First-principles data

- trigonal NbWSSe3 in P3m1, at 2 GPa: GFN1-xTB (tight binding) (remark: without LO-TO splitting) highest-frequency Γ mode without LO–TO splitting 407 1/cm